adsorbate-free Ta(110), reaction Et* + H* → C2H6 (ligand's removal by adsorbed hydrogen; following C2H6 → Et* + H*), 1.23 nm² slab cell / rev-vdW-DF2//r²SCAN+rVV10 (remark: not checked against measurements) / E<sub>rxn</sub> to fully separated products 1.36 eV / ΔE<sub>r</sub> to the adsorbed product state, prior to desorption 1.17 eV / product desorption energy 0.19 eV
bare MgO(100), C atom (bonded to 3 F and C; C-F 1.33 to 1.37 Å, C-C 1.53 Å) of intact adsorbed hexafluoroacetylacetone (enol), coverage 0.71 per nm² / r²SCAN on r²SCAN+rVV10 geometries (remark: at best metastable, as a reacted form is lower; a bond of the surface opens; less sure, as electrons probably drifted into a level that the hole pulls down) / final-state Bader charge of C, including the core-hole charge 0.86 e / Bader electrons gained by the adsorbate upon core-hole creation (overestimates the charge transfer) 0.14
gaseous Ir(NO), name: nitrosyliridium / binary-encounter-Bethe (BEB) theory on G0W0 levels//ωB97X-D3(BJ) (remark: not checked against measurements) / k<sub>ion</sub> (Maxwellian electrons, k<sub>BT</sub> = 2 eV) 9.8e-16 m³/s / k<sub>ion</sub> (Maxwellian electrons, k<sub>BT</sub> = 3 eV) 5.4e-15 m³/s / k<sub>ion</sub> (Maxwellian electrons, k<sub>BT</sub> = 5 eV) 2.5e-14 m³/s / k<sub>ion</sub> (Maxwellian electrons, k<sub>BT</sub> = 10 eV) 9.9e-14 m³/s
amorphous HfO2 with 6.7 OH per nm², C atom (in C12H33HfN4; bonded to 3 H and C; one of 4 alike) of reacted Hf(NEtMe)4 (turned into C12H33HfN4 (with H from the slab, on O)), coverage 0.42 per nm² / r²SCAN ΔSCF on r²SCAN+rVV10 geometries (remark: its lab check passed, but had no case like this; one small patch, and a learned potential made the glass; other products may be lower) / BE(C 1s) relative to E<sub>vac</sub> of the surface prior to adsorption (single-line experimental calibration) 289.36 eV
Pca2_1 Hf<sub>0.5</sub>Zr<sub>0.5</sub>O<sub>2</sub> (001) slab in vacuum (6 cation layers), polar axis ∥ c, alternating Hf/Zr planes, 1 HF added per face per 26 Å², +/− faces from as-cut P / r²SCAN+rVV10 (remark: not checked against measurements; the film left that phase as it relaxed, and what it became depends on the search; rough, as the bare film leaves this phase) / ΔE per adsorbed HF with respect to the clean film (negative when adsorption is favored) -2.500 eV
V_O + Cl near the interface of a-HfO<sub>2</sub> on a-InGaZnO<sub>4</sub>, z = 5.7 Å into amorphous HfO<sub>2</sub>, with z = 0 at interface 1 / hybrid DFT (HSE06) (remark: one site in one model; a metastable level; the passivant doesn't stay bonded at the defect; the defect moves or rebonds away from this site; includes a wider rearrangement of the stack; its depth differs with its charge; this method missed its lab check) / defect level (+3/+2) above E<sub>V</sub> of a-InGaZnO<sub>4</sub> 1.98 eV
non-crystalline In–Ga–Zn oxide with [In]:[Ga]:[Zn] = 1:2:1, Ga atom (neighbours O at 1.80, 1.85 and 1.86 Å; nearest metal Zn at 2.81 Å; 1.59 Å from the defect) with the most spin in its sphere at an O vacancy with one H 2.0 Å away (charge 0; as H on metal; the missing O was bonded to 2 Ga and 1 Zn; the metals nearest to the vacant site are Ga at 1.6 Å, Zn at 2.1 Å, Ga at 2.3 Å, Ga at 3.1 Å and Zn at 3.1 Å) / HSE06 on r²SCAN geometries (remark: not checked against measurements; a learned potential made the glass; this method's Ga and In couplings were 30 to 70% too small in two measured radicals; the isotropic part lacks core polarization; this form is never the stable one in HSE06) / A<sub>iso</sub>(⁶⁹Ga) 1492 MHz / smallest-magnitude ⁶⁹Ga A-tensor principal value 1415 MHz / principal ⁶⁹Ga HFCC (middle in magnitude) 1419 MHz / ⁶⁹Ga HFC tensor principal value of greatest magnitude 1640 MHz
noncentrosymmetric orthorhombic Pca2₁ polymorph of Hf<sub>0.5</sub>Zr<sub>0.5</sub>O<sub>2</sub>, Hf<sub>16</sub>Zr<sub>16</sub>O<sub>64</sub> SQS (one configuration), (011) film strained biaxially by -1%, collective polarization reversal, o-t-o path / r²SCAN+rVV10 (remark: not checked against measurements) / polarisation switching barrier 61.1 meV per formula unit / spontaneous polarisation along c, taken as half the switched charge 56.0 μC/cm² / projection of the spontaneous electric polarisation onto the film normal 39.9 μC/cm²
the reaction MoHCp(CO)3* → MoH(cyclo[CCHCHCHCH])(CO)3* + H* on Mo(110) precovered with 1.7 (Cp) per nm², 1.75 nm² cell / harmonic transition-state theory on RPBE//rev-vdW-DF2 (remark: an adsorbed state may be short-lived; it may split as it lands; the barrier may be too high, as the path starts above the reactants' lowest state; may be too fast, as any rise to the separated fragments isn't counted) / log10 k<sub>f</sub>(200 °C) in s⁻¹ -6.8 / log10 k<sub>f</sub>(300 °C) in s⁻¹ -3.2 / log10 k<sub>f</sub>(400 °C) in s⁻¹ -0.7
argutite (GeO<sub>2</sub>), Ag<sub>Ge</sub>, net spin moment: 0 μB for charge +1, 1 μB for charge 0, metastable defect configuration for charge +1 / hybrid DFT (HSE06) (remark: such values missed their lab check) / full width at half maximum of the emission band at 0 K for electron capture at charge +1 0.63 eV
Si(100)-(2×1) with the dangling bond of every dimer atom saturated by one F, surface Si atom (bonded to 3 Si, and to N of the adsorbate; 1.4 Å below the adsorbate-free surface's top heavy atom) beside reacted Ta(NMe2)5 (split into C8H24FN4Ta (with F from the slab, with no bond to the surface) and C2H6N (on Si)), areal coverage of 0.85 per square nanometer / r²SCAN ΔSCF on r²SCAN+rVV10 geometries (remark: its lab check passed, but had no case like this; other products may be lower) / initial-state term of ΔE<sub>B</sub>(Si 2p3/2) relative to the substrate line 0.13 eV
bixbyite In<sub>2</sub>O<sub>3</sub>, Zn<sub>In</sub>–Ga<sub>In</sub>, charge 0, spin 1/2, on the In site with 6 O at a mean 2.18 Å and the In site with 6 O at a mean 2.19 Å, about C1 symmetry, nucleus: O with 1 Ga at 2.12 Å and 2 In at 2.21 to 2.31 Å, with the most spin / hybrid DFT (HSE06) (remark: a lower, rearranged state exists) / ¹⁷O isotropic hyperfine coupling constant -48.7 MHz / ¹⁷O anisotropic hfi parameter (A∥ − a)/2 -125 MHz / ¹⁷O C<sub>Q</sub> -13.3 MHz / η 0.11 / Voronoi atomic spin population ρ 0.845 electrons / atomic s spin population ρ<sub>s</sub> (PAW sphere) 0.012 electrons
one Ne atom on free-standing graphene with a trivacancy, translocation transition state / r²SCAN+rVV10 / distance to the membrane center plane 0.16 Å / lateral distance from the defect center 0.10 Å / Bader charge q on the Ne atom -0.04 e / closest Ne···C contact distance between guest and sheet 1.97 Å / aperture widening (avg. in-plane shift of nearest atoms away from guest) 0.15 Å / largest atomic shift in the 2D host lattice 0.71 Å
gas-phase ligand exchange GeH4 + Al(N(CH3)2)3 → GeH3N(CH3)2 + AlH(N(CH3)2)2 / ωB97M-V//ωB97X-D3(BJ) / Eckart tunneling coefficient of the highest-lying transition state at 100 °C 1 / Eckart tunneling coefficient of the highest-lying transition state at 200 °C 1 / Eckart tunneling coefficient of the highest-lying transition state at 300 °C 1 / Eckart tunneling coefficient of the highest-lying transition state at 400 °C 1
hydroxyl-covered (0001) face of alpha-Al<sub>2</sub>O<sub>3</sub> with 15.3 bridged OH groups/nm², band of the bend of OH bonded to two Al (mixed with the Si-O stretch of O bonded to two Al and Si; the 2nd highest in wavenumber of 3 such; one mode per cell) at the reacting site before the step O-SiMe3* + Al2Me6 → O-Al2Me5* + SiMe4 (earlier: SiMe3(NMe2) binds at O-H and loses NMe2 as HNMe2), lateral cell size 1.4 nm² / r²SCAN+rVV10 / fraction of the band's vibrational character from the assigned motion 50 %
alpha-quartz SiO<sub>2</sub>, H<sub>i</sub>–Zr<sub>Si</sub>, most favourable atomic arrangement for each defect charge / DFT (r2SCAN) (remark: not checked against measurements) / relaxation volume in charge state -1 with the Fermi level at the valence band maximum 29.6 Å³ / relaxation volume for q = -1, E<sub>F</sub> at the CBM 14.7 Å³ / biaxial strain coefficient of the formation energy ((001) plane, tensile strain positive) in charge state -1, Fermi energy at the valence-band maximum -111 meV/% / dE_f/dε for uniaxial stress ∥ [100] (ε > 0 in tension, q = -1, E<sub>F</sub> = E<sub>VBM</sub>, min. over orientations) -88 meV/% / max ∂E<sub>form</sub>/∂ε for [100] uniaxial stress, tension positive, maximum taken over orientations, charge state q = -1, ε<sub>F</sub> = VBM -6 meV/%
Al(C2H5)3 adsorbed on Al-terminated RuAl(100) precovered with 2.5 Me-amd per nm², 1.61 nm² cell, Me-amd: N,N'-dimethylacetamidinate / RPBE//rev-vdW-DF2 (remark: the same calculation in rev-vdW-DF2 missed its lab check on clean surfaces; the clean surface's cell may differ in width) / weakening of adsorption relative to the clean surface (positive if weaker) 2.21 eV
rutile SnO<sub>2</sub> [P4<sub>2</sub>/mnm], H<sub>i</sub>–Ga<sub>Sn</sub>, charge +1, spin 1/2, about C1 symmetry, nucleus: Sn with 6 O at 2.03 to 2.22 Å, 4.9 Å from the atom with the most spin / r²SCAN on HSE06 geometries (remark: the isotropic part lacks core polarization) / isotropic ¹¹⁹Sn hyperfine coupling constant A<sub>iso</sub> 18.4 MHz / axial component b of the tin-119 hyperfine tensor (A∥ = A<sub>iso</sub> + 2b) -0.52 MHz
single Ga atom adsorbed on Al(100) / transition-state theory on PBEsol with r²SCAN+rVV10's prefactor (remark: the same calculation in r2SCAN+rVV10 missed its lab check on barriers) / rate constant k<sub>hop</sub>(25 °C) per path, easiest direction 11000 s⁻¹ / rate constant k<sub>hop</sub>(100 °C) per path, easiest direction 580000 s⁻¹ / rate constant k<sub>hop</sub>(250 °C) per path, easiest direction 5.3e+07 s⁻¹ / rate constant k<sub>hop</sub>(400 °C) per path, easiest direction 6.5e+08 s⁻¹
one H2O molecule on free-standing graphene with a four-atom hole (one C and its three neighbours), at the bottom of the physisorption potential well / HSE06-D3(BJ) on r²SCAN+rVV10 geometries / total magnetization 1 Bohr magnetons
cubic Y2O3 [Ia-3], Sb on Y's site, charge +1, spin 1/2, on the Y site with 6 O at a mean 2.28 Å, about C3 symmetry, nucleus: Sb with 6 O at 2.12 to 2.22 Å, part of the defect and with the most spin / hybrid DFT (HSE06) (remark: this charge is never the stable one; the isotropic part lacks core polarization) / ¹²¹Sb HFC tensor principal value closest to zero 15607 MHz / intermediate-magnitude principal value of the ¹²¹Sb hyperfine tensor 15607 MHz / ¹²¹Sb principal hyperfine coupling constant of largest magnitude 15673 MHz
clean InP(110) slab, etch step Cl2(g) → Cl (on 1 In and 1 P) + Cl (on 1 In), with the surface's In-P parted (Cl2 breaking its Cl-Cl bond), lateral cell area of 1.47 nm² / transition-state theory on RPBE//r²SCAN+rVV10 (remark: not checked against measurements) / log10 of the rate of passing over the activation barrier in s⁻¹ per available site, gas reactant at 1 Torr, 600 °C 2.5 / base-10 logarithm of the forward rate constant in s⁻¹ at 25 °C, with the adsorbed state as the initial state 9.0 / base-10 logarithm of the forward rate constant in s⁻¹ at 250 °C, with the adsorbed state as the initial state 10.5
removal of OAc from gaseous Fe(OAc)<sub>3</sub> to leave Fe(OAc)<sub>2</sub> / PBE0-D3(BJ)//ωB97X-D3(BJ) (remark: not checked against measurements) / 0 K bond dissociation energy 2.76 eV
hydroxylated monoclinic ZrO<sub>2</sub>(-111), with 4.5 bridging OH per nm², reaction O-Zr(OtBu)3* + H2O → O-Zr(OH)(OtBu)2* + tBuOH (co-reactant's ligand exchange; following O-H* + Zr(OtBu)4 → O-Zr(OtBu)3* + tBuOH; the grafted Zr is bonded to two O of the surface), periodic cell with a 1.33 nm² cross section / transition-state theory on RPBE//r²SCAN+rVV10 (remark: r2SCAN+rVV10 missed its lab check on barriers; a higher saddle may lie on the way; the barrier may be largely the molecule's release from another site) / log_10 k(400 °C) for barrier crossing by the adsorbed reactant (k in s⁻¹) 7.6